At the PBEsol on rescaled r2SCAN geometries level, the Mg-B pair (Mg on Cu's site and interstitial B) in Cu (Fm-3m) (108-site supercell, 4.07 Å apart, sharing 1 host neighbour, B beside 6 Cu) (remark: not checked against measurements; the lone B has another site of nearly the same energy; may not be converged with the k-mesh) shows a binding energy of the complex (positive if association is favoured) of 0.000 eV.